Task: estimate the DFT (PBEsol) result for Zr₅Fe₄Rh (110) (space group P4/mmm) (film thickness 8.9 Å).
Answer: N(E) within ~0.2 eV of EF 0.894 states/eV per atom, spin polarization P close to the Fermi level -30.17 % and maximum atom-resolved spin moment 1.047 μB

Q: What does DFT (PBEsol) give for Nb₄Mo₃Ru₂ (0001) (space group P-3m1) (film thickness 8.2 Å)?
A: The surface energy γ is 3.62 J/m^2.

Task: estimate the DFT (r2SCAN) result for HfSnO₄ (space group Pnc2).
Answer: volume 12.0 A^3/atom

Task: estimate the DFT (r2SCAN) result for BaTlAs (11-20) (space group P3m1) (film thickness 4.6 Å).
Answer: avg. NN distance rNN 3.109 Å, film thickness (nucleus to nucleus) 4.227 Å and shortest interatomic contact 2.915 Å